{"compound": "Ba6S5Te", "space_group": "C2/m", "method": "r²SCAN", "theoretical widest gap in the density of states around EF [eV]": 2.329, "theoretical ε(lowest unoccupied) − ε(highest occupied) [eV]": 2.329}
{"compound": "ScBi2Se2S2Cl", "space_group": "Cm, no. 8", "method": "r²SCAN", "remark": "doubtful: it includes the strain energy of another functional's geometry", "formation energy referenced to the C2/m phases of ScBi2S4Cl and ScBi2Se4Cl [meV atom⁻¹]": 4.043}
{"compound": "MgRuIrGe", "space_group": "F-43m, no. 216", "system": "Li(Mg) center, 1 in 8", "method": "TM", "remark": "doubtful: it includes the strain energy of another functional's geometry", "ΔE_sub [eV]": 0.28}
{"compound": "cinnabar-type mercury selenide", "space_group": "P3_221, no. 154", "system": "Sn(Se) center, 1 in 12", "method": "r²SCAN+D3(BJ)-ATM", "remark": "doubtful: it includes the strain energy of another functional's geometry", "ΔE_sub [eV]": 1.61}
{"compound": "Pt4NiAl2Co3", "space_group": "Amm2, no. 38", "method": "r²SCAN+rVV10", "density of states N(E) averaged over approximately EF ± 0.4 eV [states/eV per atom]": 0.469, "spin polarisation near the Fermi level [%]": -45.53, "largest single-site spin moment (m_max) [Bohr magnetons]": 2.077}
{"compound": "TaS2H", "space_group": "R3m, no. 160", "system": "P(S) center (site 1 of 2), 1 in 14", "method": "DD-RSH-CAM", "theoretical widest gap in the density of states around EF [eV]": 1.681, "theoretical ε(lowest unoccupied) − ε(highest occupied) [eV]": 0.478, "net spin magnetic moment per cell [Bohr magnetons]": 0.999, "largest single-site spin moment (m_max) [Bohr magnetons]": 0.291}
{"compound": "Zr8Ge2C3N3", "space_group": "P-3m1, no. 164", "system": "v(Zr)^× center (next to 6 N), 48-atom cell, from the pure elements", "method": "optB86b-vdW", "remark": "doubtful: it includes the strain energy of another functional's geometry", "defect formation energy [eV]": 3.72}
{"compound": "La3YBi4", "space_group": "Cmmm, no. 65", "method": "LAK", "density of states N(E) averaged over approximately EF ± 0.4 eV [states/eV per atom]": 0.139}